Relaxed structures from a DFT study of these cases:
- a Si dangling bond (backed by three C) with N in place of the Si near the interface of SiO2 on the polar faces of 4H-SiC (model 3)
- a Si dangling bond (backed by three C) near the interface of SiO2 on the polar faces of 4H-SiC (model 3)

They can include metastable forms and reference structures, such as a clean host or a free molecule. Learned potentials proposed many of the starting structures, and made any amorphous part.

A periodic cell (C91H7NO62Si118, charge -2), relaxed in HSE06:
279
Lattice="11.0972 0 0 -0.4268 11.089 0 -0.2774 0.1456 26.3739" pbc="T T T"
C 4.115 4.499 0.611
C 3.271 7.488 0.586
C 0.035 0.059 0.75
C 8.029 0.794 0.676
C 5.025 1.53 0.705
C 10.127 3.018 0.732
C 7.128 3.768 0.683
C 1.151 5.225 0.747
C 5.505 9.65 0.681
C 1.953 2.187 0.75
C 9.293 5.973 0.791
C 6.309 6.714 0.762
C 0.331 8.177 0.793
C 8.511 8.985 0.815
C 2.409 10.416 0.83
Si 3.71 2.755 1.248
Si 9.77 1.27 1.285
Si 6.732 2.031 1.321
Si 0.724 3.502 1.347
Si 8.845 4.248 1.328
Si 5.843 4.987 1.313
Si 2.861 5.745 1.274
Si 5.009 7.944 1.308
Si 4.183 10.889 1.291
Si -0.108 6.461 1.375
Si 8.027 7.209 1.354
Si 2.027 8.663 1.378
Si 10.228 9.45 1.415
Si 7.174 10.187 1.373
Si 1.624 0.548 1.626
C 9.729 1.279 3.197
C 6.726 2.024 3.199
C 3.72 2.765 3.165
C 0.746 3.502 3.229
C 8.853 4.241 3.212
C 5.856 4.984 3.193
C 2.884 5.735 3.176
C -0.098 6.464 3.249
C 8.015 7.22 3.229
C 5.008 7.945 3.195
C 7.166 10.166 3.236
C 4.168 10.891 3.196
C 2.04 8.67 3.256
C 10.178 9.43 3.281
C 1.614 0.547 3.41
Si 8.439 2.512 3.841
Si 5.436 3.259 3.826
Si 2.458 4.006 3.835
Si 7.575 5.479 3.843
Si 4.582 6.22 3.838
Si 6.301 0.3 3.854
Si 3.345 1.051 3.893
Si 0.311 1.797 3.913
Si 10.564 4.74 3.866
Si 1.61 6.949 3.876
Si 9.726 7.7 3.885
Si 6.722 8.436 3.854
Si 3.743 9.172 3.868
Si 8.88 10.656 3.879
Si 0.769 9.889 3.952
C 6.304 0.294 5.735
C 8.438 2.513 5.725
C 5.444 3.258 5.714
C 2.465 4.005 5.726
C 10.574 4.744 5.746
C 7.579 5.479 5.726
C 4.588 6.221 5.723
C 6.723 8.431 5.735
C 3.334 1.048 5.766
C 0.323 1.791 5.78
C 1.615 6.956 5.755
C 9.722 7.7 5.762
C 3.743 9.176 5.751
C 0.765 9.904 5.813
C 8.871 10.65 5.757
Si 1.615 0.557 6.414
Si 9.715 1.287 6.388
Si 6.726 2.022 6.354
Si 3.743 2.777 6.376
Si 0.759 3.518 6.391
Si 8.865 4.244 6.357
Si 5.867 4.988 6.354
Si 2.889 5.727 6.383
Si -0.092 6.47 6.393
Si 8.011 7.205 6.372
Si 5.018 7.939 6.38
Si 2.045 8.673 6.42
Si 10.147 9.419 6.421
Si 7.161 10.15 6.38
Si 4.176 10.896 6.392
C 9.719 1.282 8.245
C 6.724 2.015 8.222
C 3.735 2.776 8.243
C 8.872 4.245 8.22
C 5.863 4.988 8.224
C 8.021 7.207 8.238
C 1.613 0.56 8.288
C 0.765 3.52 8.262
C 2.885 5.731 8.258
C -0.084 6.483 8.263
C 5.019 7.935 8.255
C 2.044 8.679 8.292
C 10.152 9.427 8.291
C 7.166 10.139 8.253
C 4.17 10.892 8.26
Si 7.155 3.751 8.83
Si 10.996 0.065 8.943
Si 8.017 0.78 8.87
Si 5.004 1.538 8.876
Si 2.04 2.29 8.93
Si 10.152 3.003 8.876
Si 4.15 4.494 8.892
Si 1.181 5.245 8.921
Si 9.306 5.978 8.868
Si 6.32 6.713 8.875
Si 3.315 7.444 8.935
Si 8.46 8.915 8.941
Si 5.456 9.659 8.895
Si 2.462 10.407 8.927
Si 0.335 8.208 8.958
C 8.011 0.762 10.729
C 4.989 1.536 10.745
C 10.15 2.99 10.734
C 7.149 3.747 10.676
C 9.326 5.964 10.722
C 6.335 6.708 10.74
C -0.106 0.074 10.818
C 2.039 2.305 10.82
C 4.134 4.497 10.768
C 1.172 5.253 10.801
C 3.316 7.442 10.831
C 0.345 8.221 10.845
C 8.479 8.892 10.832
C 5.459 9.649 10.767
C 2.461 10.415 10.807
Si 6.722 2.011 11.276
Si 8.876 4.234 11.287
Si 5.866 4.981 11.298
Si 1.603 0.575 11.45
Si 9.681 1.292 11.441
Si 0.722 3.534 11.442
Si 8.066 7.132 11.444
Si 5.053 7.914 11.398
Si 7.184 10.12 11.399
Si 4.179 10.889 11.393
Si 3.751 2.787 11.472
Si 2.854 5.717 11.479
Si -0.105 6.494 11.454
Si 2.051 8.704 11.5
Si 10.171 9.443 11.599
C 6.697 1.976 13.075
C 8.841 4.199 13.077
C 5.802 4.971 13.101
C 1.641 0.638 13.32
C 0.651 3.559 13.298
C -0.19 6.545 13.322
C 5.12 7.867 13.262
C 7.189 10.092 13.264
C 4.212 10.881 13.268
C 9.599 1.324 13.359
C 3.781 2.804 13.44
C 2.798 5.723 13.425
C 8.197 6.959 13.363
C 2.112 8.752 13.421
C 10.231 9.605 13.419
Si 6.355 0.305 13.755
Si 0.233 1.835 13.835
Si 8.268 2.636 13.827
Si 7.503 5.223 13.822
Si 4.601 6.147 13.835
Si 6.918 8.298 13.845
Si 3.372 1.041 13.901
Si 5.628 3.288 13.865
Si 10.319 4.92 13.916
Si 3.903 9.148 13.941
Si 2.329 3.941 14.016
N 9.537 6.703 14.035
Si 1.52 7.069 14.007
Si 0.783 10.027 14.028
Si 8.867 10.637 13.969
C 7.142 3.713 15.07
O 6.472 0.537 15.374
O 3.467 0.857 15.529
O 0.113 1.862 15.461
O 4.824 5.935 15.452
O 6.793 8.203 15.47
O 10.273 4.668 15.565
O 4.293 9.117 15.576
O 8.503 10.691 15.618
O 2.06 3.654 15.668
O 1.682 7.223 15.66
O 1.043 10.271 15.694
H 7.147 3.723 16.154
Si 7.153 11.082 16.41
Si 1.033 2.66 16.506
Si 5.621 8.714 16.451
Si 2.418 0.186 16.555
Si 4.688 6.058 17.035
Si 10.541 4.84 17.12
Si 1.819 6.785 17.194
O 6.355 9.924 17.25
O 1.751 1.466 17.321
O 7.91 1.179 17.453
O 0.568 5.887 17.541
O 3.155 5.939 17.47
O 5.259 7.513 17.483
O 0.079 3.418 17.582
O 5.449 4.849 17.783
O 2.726 10.548 17.803
O 9.34 5.433 18.061
O 1.801 7.877 18.401
Si 7.588 1.653 18.927
O 7.007 3.158 18.984
Si 5.706 4.096 19.173
Si 9.639 6.26 19.436
Si 2.574 10.536 19.4
O 10.504 7.649 19.45
O 4.457 3.177 19.643
O 6.522 0.674 19.679
Si 0.907 8.229 19.703
O 8.974 1.601 19.773
O 1.155 9.838 19.84
O 3.82 9.617 19.92
O 8.185 6.683 19.996
O 3.062 0.932 20.075
O 5.994 5.21 20.312
O 10.418 5.197 20.404
O 5.882 7.864 20.507
Si 3.842 2.174 20.76
Si 6.78 6.545 20.756
Si 4.775 8.93 21.02
O 1.371 7.638 21.162
Si 6.273 0.595 21.283
Si 9.041 1.677 21.371
O 5.025 1.537 21.67
O 5.581 10.154 21.736
O 2.927 3.044 21.769
O 9.422 3.166 21.819
Si 10.353 4.477 21.835
O 10.111 0.649 22.002
O 7.596 1.225 21.975
O 3.826 8.117 22.039
O 2.776 5.697 22.096
O 7.119 6.365 22.338
Si 2.472 7.28 22.286
O 0.693 4.121 22.455
Si 2.293 4.248 22.627
O 9.635 5.502 22.837
O 8.764 9.634 23.272
Si 8.238 5.987 23.425
Si 9.5 11.066 23.449
O 2.033 7.601 23.854
O -0.129 11.056 24.12
O 2.7 4.193 24.21
O 8.656 7.277 24.282
Si 8.068 8.742 24.428
O 9.016 0.822 24.469
O 7.71 4.942 24.508
O 6.463 8.642 24.529
O 5.256 4.098 24.627
O 7.158 2.442 24.672
O 3.973 9.104 24.691
O 5.949 11.118 24.683
O 4.08 6.396 24.764
Si 3.906 4.816 25.12
Si 3.177 7.727 25.052
Si 7.587 1 25.203
Si 6.74 3.878 25.212
Si 5.388 9.682 25.206
Si 0.819 0.406 25.576
O 1.363 1.975 25.722
O 8.555 9.412 25.803
O 1.741 10.564 25.795
H 4.754 1.659 25.981
H 9.885 3.186 26.009
H 0.82 5.363 26.024
H 6.051 6.859 26.043
H 9.047 6.137 26.076
H 0.053 8.335 26.071

A periodic cell (C91H7NO62Si118, charge +2), relaxed in HSE06:
279
Lattice="11.0972 0 0 -0.4268 11.089 0 -0.2774 0.1456 26.3739" pbc="T T T"
C 4.115 4.494 0.61
C 3.271 7.484 0.598
C 8.029 0.788 0.678
C 5.024 1.526 0.708
C 10.126 3.014 0.737
C 7.129 3.764 0.683
C 5.502 9.646 0.687
C 0.035 0.055 0.756
C 1.953 2.183 0.754
C 1.15 5.221 0.753
C 9.292 5.968 0.799
C 6.306 6.71 0.77
C 0.33 8.173 0.799
C 8.507 8.979 0.819
C 2.407 10.413 0.84
Si 3.709 2.752 1.236
Si 9.768 1.264 1.273
Si 6.734 2.027 1.307
Si 0.723 3.498 1.339
Si 8.843 4.243 1.319
Si 5.841 4.98 1.3
Si 2.862 5.74 1.265
Si 8.024 7.205 1.346
Si 5.006 7.941 1.301
Si 4.183 10.885 1.281
Si -0.109 6.456 1.367
Si 2.026 8.659 1.372
Si 10.225 9.447 1.404
Si 7.17 10.183 1.364
Si 1.621 0.545 1.624
C 9.727 1.277 3.204
C 6.724 2.022 3.203
C 3.718 2.762 3.171
C 0.745 3.499 3.237
C 8.851 4.236 3.221
C 5.854 4.979 3.199
C 2.881 5.729 3.183
C 8.012 7.215 3.237
C 5.005 7.941 3.204
C 7.162 10.163 3.244
C 4.164 10.889 3.202
C -0.1 6.459 3.258
C 2.037 8.666 3.265
C 10.174 9.426 3.288
C 1.612 0.545 3.419
Si 6.296 0.299 3.836
Si 8.435 2.507 3.827
Si 5.432 3.254 3.811
Si 2.456 4.002 3.824
Si 7.571 5.473 3.827
Si 4.579 6.215 3.824
Si 6.719 8.432 3.837
Si 3.342 1.05 3.881
Si 0.308 1.794 3.902
Si 10.562 4.734 3.852
Si 1.61 6.944 3.863
Si 9.723 7.696 3.867
Si 3.74 9.171 3.852
Si 0.767 9.887 3.936
Si 8.877 10.654 3.861
C 6.296 0.297 5.738
C 8.434 2.509 5.736
C 5.438 3.254 5.721
C 2.461 4.001 5.739
C 7.574 5.472 5.736
C 4.584 6.216 5.731
C 6.719 8.428 5.742
C 3.328 1.049 5.777
C 0.319 1.789 5.791
C 10.571 4.737 5.756
C 1.613 6.951 5.766
C 9.719 7.694 5.769
C 3.739 9.177 5.754
C 0.764 9.903 5.817
C 8.868 10.649 5.761
Si 6.72 2.023 6.337
Si 8.862 4.237 6.336
Si 5.859 4.978 6.33
Si 8.006 7.199 6.337
Si 5.008 7.938 6.349
Si 7.152 10.155 6.342
Si 1.611 0.556 6.395
Si 9.713 1.285 6.371
Si 3.739 2.776 6.366
Si 0.758 3.514 6.379
Si 2.887 5.719 6.37
Si -0.092 6.462 6.364
Si 2.044 8.671 6.394
Si 10.147 9.419 6.382
Si 4.169 10.897 6.372
C 6.718 2.02 8.232
C 8.87 4.237 8.234
C 5.857 4.977 8.232
C 7.149 10.151 8.241
C 1.607 0.557 8.303
C 9.717 1.278 8.259
C 3.732 2.776 8.262
C 0.762 3.515 8.284
C 2.884 5.724 8.278
C -0.084 6.474 8.271
C 8.012 7.201 8.257
C 5.003 7.939 8.252
C 2.041 8.678 8.293
C 10.153 9.422 8.286
C 4.162 10.895 8.264
Si 8.007 0.79 8.847
Si 7.152 3.749 8.824
Si 9.316 5.955 8.817
Si 6.278 6.702 8.805
Si 8.445 8.949 8.837
Si 10.994 0.059 8.915
Si 5 1.539 8.868
Si 2.041 2.284 8.923
Si 10.152 2.996 8.869
Si 4.15 4.488 8.897
Si 1.183 5.239 8.909
Si 3.305 7.44 8.916
Si 0.34 8.197 8.909
Si 5.44 9.664 8.867
Si 2.46 10.406 8.91
C 8.002 0.771 10.726
C 7.16 3.755 10.697
C 6.296 6.711 10.719
C 4.991 1.54 10.759
C 2.039 2.294 10.845
C 10.148 2.986 10.758
C 4.151 4.501 10.812
C 1.167 5.255 10.832
C 9.322 5.971 10.755
C 3.308 7.438 10.838
C 0.35 8.209 10.834
C 8.457 8.933 10.787
C 5.443 9.655 10.759
C 2.457 10.411 10.813
C 10.555 11.138 10.843
Si 8.017 7.191 10.978
Si 6.718 2.019 11.274
Si 8.87 4.221 11.305
Si 5.889 4.979 11.323
Si 1.604 0.556 11.44
Si 9.669 1.276 11.417
Si 0.733 3.524 11.421
Si -0.093 6.505 11.42
Si 5.028 7.936 11.382
Si 7.14 10.156 11.363
Si 4.172 10.9 11.39
Si 3.759 2.782 11.482
Si 2.868 5.716 11.492
Si 2.066 8.704 11.483
Si 10.164 9.409 11.452
C 6.722 1.999 13.086
C 8.915 4.222 13.127
C 5.922 5.04 13.152
C 5.12 7.874 13.25
C 7.151 10.119 13.238
C 1.574 0.566 13.326
C 9.634 1.238 13.342
C 0.693 3.568 13.303
C 4.203 10.889 13.279
C -0.233 6.643 13.396
C 2.122 8.728 13.424
C 10.108 9.219 13.443
C 3.796 2.796 13.468
C 2.828 5.711 13.456
N 9.708 7.655 13.611
C 8.435 7.244 13.682
Si 6.332 0.342 13.777
Si 0.232 1.807 13.846
Si 3.354 1.015 13.935
Si 8.299 2.604 13.856
Si 5.673 3.311 13.895
Si 10.471 4.803 13.912
Si 4.641 6.159 13.882
Si 6.834 8.398 13.852
Si 7.617 5.206 13.974
Si 3.915 9.163 13.964
Si 8.78 10.586 13.998
Si 2.379 3.932 14.066
Si 1.614 7.06 14.074
Si 0.822 9.938 14.085
C 7.2 3.674 15.125
O 6.508 0.545 15.382
O 0.052 1.894 15.444
O 3.398 0.808 15.547
O 10.165 4.911 15.523
O 4.86 5.931 15.475
O 6.762 8.181 15.455
O 4.298 9.111 15.579
O 8.486 10.606 15.619
O 2.027 3.634 15.68
O 1.714 7.254 15.695
O 0.98 10.228 15.711
H 7.186 3.638 16.209
Si 0.976 2.658 16.526
Si 5.604 8.693 16.492
Si 7.156 11.073 16.46
Si 2.362 0.158 16.612
Si 10.484 4.914 17.123
Si 4.71 6.023 17.081
O 6.353 9.903 17.25
O 1.658 1.444 17.319
Si 1.844 6.783 17.255
O 7.967 1.157 17.462
O -0.052 3.442 17.486
O 0.595 5.862 17.491
O 3.167 5.905 17.454
O 5.257 7.495 17.5
O 5.482 4.815 17.776
O 2.68 10.523 17.82
O 9.308 5.537 18.031
O 1.812 7.856 18.447
O 7.044 3.146 18.94
Si 7.63 1.643 18.956
Si 5.738 4.065 19.191
O 10.502 7.659 19.436
Si 2.571 10.53 19.446
Si 9.607 6.294 19.473
O 4.482 3.147 19.62
O 6.554 0.661 19.668
O 9.017 1.601 19.778
Si 0.896 8.226 19.755
O 3.831 9.618 19.912
O 1.15 9.833 19.859
O 8.16 6.716 20.014
O 3.055 0.943 20.055
O 6.017 5.189 20.307
O 10.39 5.18 20.359
O 5.835 7.831 20.513
Si 3.852 2.171 20.763
Si 6.761 6.539 20.791
Si 4.766 8.927 21.042
O 1.342 7.621 21.193
Si 6.293 0.583 21.283
Si 9.067 1.675 21.389
O 5.033 1.515 21.651
O 5.601 10.142 21.729
O 2.945 3.059 21.75
O 9.437 3.169 21.821
Si 10.358 4.485 21.821
O 10.125 0.637 22.01
O 7.609 1.231 21.962
O 2.8 5.709 22.099
O 3.787 8.156 22.056
Si 2.461 7.28 22.315
O 0.708 4.146 22.418
O 7.102 6.354 22.363
Si 2.305 4.258 22.618
O 9.638 5.536 22.789
O 8.759 9.623 23.278
Si 8.248 5.981 23.43
Si 9.504 11.049 23.455
O 2.017 7.592 23.878
O -0.126 11.036 24.127
O 2.706 4.19 24.203
O 8.654 7.263 24.303
Si 8.066 8.73 24.433
O 9.021 0.814 24.473
O 7.758 4.908 24.506
O 6.461 8.626 24.543
O 5.272 4.12 24.624
O 7.142 2.427 24.677
O 3.964 9.105 24.704
O 5.95 11.105 24.685
O 4.079 6.401 24.776
Si 3.911 4.817 25.108
Si 3.172 7.726 25.058
Si 7.588 0.988 25.194
Si 6.753 3.873 25.199
Si 5.386 9.673 25.201
Si 0.823 0.4 25.572
O 1.363 1.969 25.731
O 8.554 9.405 25.812
O 1.742 10.557 25.809
H 4.754 1.655 25.983
H 9.884 3.184 26.014
H 0.819 5.358 26.029
H 6.047 6.858 26.049
H 9.043 6.134 26.083
H 0.052 8.329 26.076
